ordered Si0.5Ge0.5 [#4] | r2SCAN meta-GGA | lattice constant a: 11.10 Å | lattice constant b: 5.550 Å | lattice constant c: 11.10 Å | β of the conventional cell: 90.01 °